crystal	space group	system	functional	remark	result
Sr4OSe3	R-3m	-	DFT-PBEsol	-	elastic constant C13 34.26 GPa; elastic constant C33 87.36 GPa; elastic constant C44 40.24 GPa; Poisson's ratio (Hill average) 0.294; longitudinal speed of sound in a polycrystal 4.182 km/s; transverse speed of sound in a polycrystal 2.260 km/s
BaHfS3	Cmmm	-	DFT-PBEsol	-	energy of formation -1.9 eV per atom
ordered Hf0.5Zr0.25Ti0.25N	Pmmm	-	SevenNet-l3i5 (machine-learned potential)	without LO-TO splitting	top optical phonon 524 cm⁻¹
Rb2TlTaSe4	I-42m	-	TM	-	energy of formation -1.0 eV per atom
Sc2TeS	R3m	+2% biaxial strain in the (11-20) plane	DFT-r2SCAN	-	lowest optical phonon at the zone centre (negative if imaginary) 131.5 cm⁻¹
VPdNi2Ge2	P4mm	under 10 GPa	HISS	-	calculated band gap 0.0 eV
Ir2Ni	P-3m1	-	r2SCAN+rVV10	-	density of states within about 0.2 eV of the Fermi level 1.083 states/eV per atom; mean Fermi velocity 4.480 10⁵ m/s; spin polarisation near the Fermi level -23.20 %; largest spin moment on one atom 0.529 μB
ordered Cd0.8Zn0.2S0.2Te0.8	R3m	biaxially strained by -1.5% in the (11-20) plane	Stillinger-Weber (force field)	without LO-TO splitting	top optical phonon 343 cm⁻¹